Calculated properties

Crystal & Space group & Theory & Remark & Mixing enthalpy with respect to Cm InGaP$_2$ and Cm AlGaP$_2$ [meV per atom] \\
\hline
AlIn$_2$Ga$_3$P$_6$ (aluminum indium gallium phosphide) & Cm, No. 8 & r2SCAN+rVV10 & doubtful: it includes the strain energy of another functional's geometry & 12.07 \\
Al2InGa3P6 & Cm & PBE & doubtful: it includes the strain energy of another functional's geometry & 3.878 \\